First-principles data

Compound	Space group	Case	Functional	Computed band gap [eV]
triclinic CH3N3O2Se	#2	in the CH3N3O2S lattice	HSE06+D3	5.07